First-principles data

* Cd3Ga2Zn3 (space group Amm2): PBEsol calculated energy band gap 0.00 eV
* Al2NiRu (space group P4/mmm): MACE-MPA-0 (machine-learned potential) shear modulus (VRH average) 109.0 GPa, polycrystalline Young's modulus (Hill) 274.8 GPa, c11 328.4 GPa, c12 88.47 GPa, c13 143.2 GPa, c33 319.1 GPa
* Sr2TiPbO6 (space group P4/mmm): PBEsol cell volume per atom 13.8 Å^3/atom
* MgO2Zn (space group P3m1): r2SCAN (remark: doubtful: it includes the strain energy of another functional's geometry) formation enthalpy -2.29 eV atom⁻¹
* O6TeW (space group Pmma): rev-vdW-DF2 cell volume per atom 12.3 Å^3/atom
* SnCSi6 (space group P-42m), -1% biaxial strain in the (001) plane: PBEsol strain energy per atom 1.917 meV atom⁻¹, avg. in-plane stress (+ = tension) -1.625 GPa
* InS (space group C2/m), on the lattice of InSe: PBE+D3(BJ) calculated energy band gap 1.00 eV; vs measured: unstrained InS (orthorhombic, Pnnm): band gap 1.9 eV
* WFe2Al (space group Fm-3m), on the lattice of NbFe2Al: MACE-MPA-0 (machine-learned potential) shear modulus (VRH average) 83.71 GPa, polycrystalline Young's modulus (Hill) 216.6 GPa, c11 244.0 GPa, c12 140.8 GPa, c44 115.8 GPa, ν (Hill average) 0.294
* CoNiSi2 (space group P2_1), +2% uniaxial strain along [001]: MACE-MPA-0 (machine-learned potential) cell volume per atom 11.0 Å^3/atom
* CoCu (space group P6_3/mmc): AM05 (remark: doubtful: it includes the strain energy of another functional's geometry) formation enthalpy 0.15 eV atom⁻¹
* MoS2Te2V (space group P3m1), +1.5% uniaxial strain along [1-100]: HSE06 highest spin magnetic moment among all atomic sites 1.065 Bohr magnetons
* Cd2MgTe5Zn2 (space group Imm2), +2% biaxial strain in the (001) plane, other dimensions held: PET-OMAD-S (machine-learned potential) strain energy per atom 6.725 meV atom⁻¹, avg. in-plane stress (+ = tension) 1.653 GPa